DFT results

YTi2Si2 in I4/mmm was studied in r²SCAN, where its magnetic moment equals 0.00 μB/atom.
rock-salt RbF was studied in HSE06, where its calculated least direct gap equals 7.62 eV, its density equals 3.77 g/cm³ and its energy above competing phases equals -565 meV/atom. When it is measured, the band gap is 10.3 eV (NaCl structure) and the density is 3.8665 g/cm³ (NaCl structure).
Ba2MnSiO6 in P2_1 was studied in r2SCAN+U, where its calculated band gap equals 3.09 eV.
Ta2NbB3S2 in P3m1 (no spin) was studied in r2SCAN+rVV10, where its formation energy equals -0.91 eV/atom.
Within r²SCAN, PON in Cc is found to have a volume of 11.6 Å³/atom.
LaZn2 in P6/mmm was studied in GGA-PBE, where its calculated band gap equals 0.00 eV.
Rb2FeTiO4 in C2 was studied in r2SCAN+U (remark: the magnetic order is undecided), where its magnetic moment equals 0.50 μB/atom.
Ba2(C2O4)F2 in C2/m was studied in r2SCAN+rVV10, where its volume equals 16.2 Å³/atom.
Within r2SCAN+rVV10, SrBrCl in P3m1 is found to have a volume of 33.8 Å³/atom.
Within r²SCAN, Li2H2SeS in Pmc2_1 is found to have a volume of 17.1 Å³/atom.
RbCrCl3 in C2/c was studied in r2SCAN+rVV10, where its largest atomic moment equals 3.37 μB, its magnetisation equals 0.00 T and its lead of parallel spins over the best other order equals -53 meV per magnetic atom.
Within r2SCAN+U, PbFeO4 in P2/c is found to have a formation energy of -1.12 eV/atom.